Simulation summary

low-density a-InGaZnO4 (ρ = 5.24 g/cm³), Ga atom (bonded to 4 O at 1.82 to 1.85 Å), defect-free, quenched sample 7
functional: r²SCAN
remark: such values missed their lab check; a learned potential made the glass; the sign means little, as η is near 1
⁷¹Ga C_Q: -9.1 MHz
electric-field-gradient (EFG) asymmetry η: 0.97